Computed values

At the r²SCAN+U level, CeCoF6 [R-3m, #166] shows an average spin moment per Co atom including induced moments of 3 μ_B. According to r2SCAN, NbTcO4 [I41md] has an average spin moment per Tc atom including induced moments of 1.59 μ_B. At the r²SCAN+rVV10 level, C22H20CoN6O10 [P-1, #2] shows an average spin moment per Co atom including induced moments of 3 μ_B. At the r2SCAN level, CdTcF6 [R-3, #148] shows an average spin moment per Tc atom including induced moments of 3 μ_B. At the r2SCAN level, Ac2MgNbO6 [P21/c] shows an average spin moment per Nb atom including induced moments of 1 μ_B. According to r2SCAN, TiNi4Rh [P6/mmm, #191] has an average spin moment per Ni atom including induced moments of 0.36 μ_B. According to r²SCAN+U, LaMo(PO4)2 [P-3m1, #164] has an average spin moment per Mo atom including induced moments of 3 μ_B. According to r²SCAN+U+rVV10, CuSn(NH3)2(OH)6 [P-1, #2] has an average spin moment per Cu atom including induced moments of 1 μ_B. According to r2SCAN, SrRuO4 [I41/amd, #141] has an average spin moment per Ru atom including induced moments of 2 μ_B. At the r2SCAN level, V6PtSb [Pm-3, #200] shows an average spin moment per V atom including induced moments of 0.69 μ_B. At the r²SCAN+U level, Na2Ni2B12O21 [C2/c] shows an average spin moment per Ni atom including induced moments of 2 μ_B. At the r2SCAN level, RbUOsO6 [Imma, #74] shows an average spin moment per Os atom including induced moments of 2.26 μ_B. At the r2SCAN level, Pd2HfF8 [C2/m, #12] shows an average spin moment per Pd atom including induced moments of 2 μ_B. According to r²SCAN+U, Ca2CrF8 [P-1, #2] has an average spin moment per Cr atom including induced moments of 2 μ_B. According to r²SCAN+U, Ra2MnB6O12 [R-3, #148] has an average spin moment per Mn atom including induced moments of 5 μ_B. At the r²SCAN+U level, LiFeAlF6 [P42nm] shows an average spin moment per Fe atom including induced moments of 4 μ_B.